First-principles data

Formula	Symmetry	System	Functional	Remark	ΔE_f [eV]
GeSi2N4	I-42d	neutral Li_i center, 28-atom supercell, referenced to the pure elements	SevenNet-0 (machine-learned potential)	-	1.43
antifluorite Na2Te	-	neutral Li_i center, in the tellurium-rich limit, using a cell of 24 atoms	GGA-PBEsol	-	0.73
Sc3GaAlN5	Cm	neutral Sc vacancy (site 2 of 3), 30-atom cell, from the pure elements	GGA-PBEsol	-	9.15
KZnBi	P4/nmm	neutral V_Zn center, 24-atom supercell, referenced to the pure elements	DFT-LDA	doubtful: it includes the strain energy of another functional's geometry	0.57
MgScGaO4	Imma	neutral V_Mg center, 28-atom supercell, referenced to the pure elements	GGA-PBEsol	-	9.00
Ti2TaNbSi8	Cm	neutral Si vacancy (site 4 of 6), 24-atom cell, from the pure elements	PET-OMat-S (machine-learned potential)	-	0.92
Zr2GeSiS2	P-4m2	neutral Ge_i center, 24-atom supercell, referenced to the pure elements	WC	doubtful: it includes the strain energy of another functional's geometry	6.63
In2Ga2Se3Te	P3m1	neutral Te vacancy, 32-atom cell, from the pure elements	optB86b-vdW	doubtful: it includes the strain energy of another functional's geometry	0.91
Sc2GaAlO6	R3	neutral Al_Ga center, 40-atom supercell, referenced to the pure elements	LAK	doubtful: it includes the strain energy of another functional's geometry	-2.80
ScCu2N2Cl	P-6m2	neutral V_Cl center, 24-atom supercell, referenced to the pure elements	PET-OMat-S (machine-learned potential)	-	1.16
PbSn	F-43m	neutral V_Pb center, in the lead-rich limit, using a cell of 32 atoms	RPBE	-	1.46
face-centered cubic Al	-	neutral N_i center, 27-atom supercell, referenced to the pure elements	PBE+D3(BJ)	doubtful: it includes the strain energy of another functional's geometry	-1.13
RhTe2	Pa-3	neutral Rh-on-Te antisite, 24-atom cell, Te-rich	PET-MAD-S 1.6 (machine-learned potential)	-	2.95
InGaAs2	R3m	neutral As-on-In antisite (site 2 of 2), 32-atom cell, from the pure elements	revPBE	doubtful: it includes the strain energy of another functional's geometry	1.46
FeB-type HfSi	-	neutral Hf_i center, in the hafnium-rich limit, using a cell of 32 atoms	SevenNet-l3i5 (machine-learned potential)	-	6.01
Ba2TiTaO6	P4/mmm	neutral Ti interstitial, 30-atom cell, from the pure elements	r2SCAN meta-GGA	doubtful: it includes the strain energy of another functional's geometry	5.39
ZrNbCN	P4/mmm	neutral Zr vacancy, under +3.6% of biaxial strain in the (001) plane (on the ordered crystal's own axes), 32-atom cell, from the pure elements	optB88-vdW	doubtful: it includes the strain energy of another functional's geometry	4.32
HgZn5Se6	Pm	neutral Se vacancy (site 3 of 6), 24-atom cell, from the pure elements	MACE-MPA-0 (machine-learned potential)	-	3.67
GeSb2Se4	R3m	neutral Se vacancy (next to 3 Ge), 28-atom cell, from the pure elements	PET-OMAD-S (machine-learned potential)	doubtful: it includes the strain energy of another functional's geometry	1.62
In2PSb	P-4m2	neutral P_In center (next to 4 P), 32-atom supercell, referenced to the pure elements	MACE-MPA-0 (machine-learned potential)	-	1.76
In3GaP4	P-43m	neutral In_P center, 32-atom supercell, referenced to the pure elements	GGA-PBEsol	-	2.71
SiO2	P1	neutral V_Si center (site 3 of 4), in the silicon-rich limit, using a cell of 24 atoms	DFT-LDA	doubtful: it includes the strain energy of another functional's geometry	14.73
MgCdIn4O8	F-43m	neutral V_O center (next to 1 Cd and 3 In), 28-atom supercell, referenced to the pure elements	r2SCAN meta-GGA	doubtful: it includes the strain energy of another functional's geometry	4.04
MgZn4O5	R-3m	neutral V_Mg center, 40-atom supercell, referenced to the pure elements	r2SCAN meta-GGA	doubtful: it includes the strain energy of another functional's geometry	7.72
A15 V3Ir	-	neutral vanadium-on-Ir antisite, in the vanadium-rich limit, using a cell of 32 atoms	r2SCAN meta-GGA	-	-0.32
ZrTiS4	P-3m1	neutral Zr_i center, biaxially strained by +1% in the (0001) plane, supercell of 24 atoms, pure-element chemical potentials	PET-OMat-S+D3(BJ) (machine-learned potential)	-	-3.34
In2MoO6	P-31m	neutral O vacancy, 27-atom cell, from the pure elements	GGA-PBE	doubtful: it includes the strain energy of another functional's geometry	2.49
cubic ZnTe	-	neutral V_Te center, in the zinc-rich limit, using a cell of 32 atoms	PET-OMat-S (machine-learned potential)	-	2.00
Ta4As3P	C2	neutral V_Ta center (site 1 of 3), 32-atom supercell, referenced to the pure elements	GGA-PBE	-	3.18
MgZn2O3	Cm	neutral V_O center (site 2 of 6), 36-atom supercell, referenced to the pure elements	r2SCAN+rVV10	-	4.72
Mg4Ag3Au	Im-3m	neutral Mg_Au center, 64-atom supercell, referenced to the pure elements	r2SCAN+D3(BJ)	-	1.18
CrSBr	Pmmn	neutral V_Cr center, 36-atom supercell, referenced to the pure elements	r2SCAN+rVV10	-	5.03